First-principles data

fluorinated monoclinic HfO2(-111) surface at a F coverage of 18.3 nm⁻², reaction Hf(dmae)3* + F* → Hf vacancy + HfF(dmae)3(g) (dmae = 2-dimethylaminoethoxide) at a top Hf atom (originally bonded to 6 F; already out on the surface, 6.3 Å from its lattice site), after surface restructuring, in a cell of 1.31 nm² by r2SCAN+rVV10 (remark: not checked against measurements; crowded by its periodic images; the surface has many rebuilt forms, and lower ones may exist; the surface is metastable, as it has a lower form) => desorption energy (E_des) of the etch product 3.87 eV
amorphous-state AlF3, reaction Al(py)2* + 3 F* → Al vacancy + AlF3(py)2(g) (py = pyridine) at a top Al atom (originally bonded to 5 F), cell area 1.39 nm² by rev-vdW-DF2//r2SCAN+rVV10 (remark: not checked against measurements; a state may be metastable; one site of one small amorphous model) => desorption energy (E_des) of the etch product 3.81 eV